Calculated properties

LAK on r²SCAN geometries run on amorphous In-Ga oxide (In:Ga = 3:1), 108 O atoms, defect-free, quenched sample 6 (remark: such values missed their lab check; a learned potential made the glass) finished: mean size of the quadrupole coupling C_Q of ¹⁷O (over all) = 3.20 MHz, mean size of the quadrupole coupling C_Q of ¹⁷O (over the 50 bonded to 3 metals) = 4.42 MHz, mean size of the quadrupole coupling C_Q of ¹⁷O (over the 57 bonded to 4 metals) = 2.12 MHz
RPBE//r²SCAN+rVV10 run on a-SiO2 (4.1 OH/nm²), reaction O-H* + O-Si(OH)3* → (O)2Si(OH)2* + H2O (condensation; following O-H* + SiCl4 → O-SiCl3* + HCl and then O-SiCl3* + H2O → O-SiCl2(OH)* + HCl and then O-SiCl2(OH)* + H2O → O-SiCl(OH)2* + HCl and then O-SiCl(OH)2* + H2O → O-Si(OH)3* + HCl; the grafted Si is bonded to one O of the surface), simulation cell of area 1.45 nm² (remark: not checked against measurements; one patch of a glass that a learned potential made) finished: reaction energy (to the separated products) = 0.47 eV, reaction energy (to the separated products, at the best site found) = 0.32 eV, reaction energy (to the adsorbed products, before desorption) = 0.21 eV, desorption energy of the gaseous product = 0.26 eV